DFT results

compound & symmetry & system & functional & remark & result \\
\hline
chalcopyrite MnGeAs$_{2}$ & - & - & Meep, on r2SCAN+rVV10 with the gap of HSE06 & - & wire grid polarizer contrast ratio at 365 nm 36.6 dB; TM transmittance of the wire-grid polarizer at 365 nm 62 % \\
SnGe6Si & I-42m & gap: HSE06, wavelength: 365, period: 100, width: 30, height: 150 & an index that was given by hand & with an index that was given by hand & wire grid polarizer contrast ratio at 365 nm 65.7 dB; TM transmittance of the wire-grid polarizer at 365 nm 57 %; 365 nm refractive index (RI) of the film 4.07; film extinction coefficient at 365 nm 2.50 \\
tetragonal Al$_{4}$Rh$_{2}$SrSi$_{2}$ & P4/mmm & - & Meep, on r2SCAN & - & wire grid polarizer contrast ratio at 365 nm 29.0 dB; TM transmittance of the wire-grid polarizer at 365 nm 66 % \\
CaPb4Se5 & I4/m & - & Meep, on r2SCAN+rVV10 with the gap of HSE06 & - & wire grid polarizer contrast ratio at 365 nm 46.3 dB; TM transmittance of the wire-grid polarizer at 365 nm 61 % \\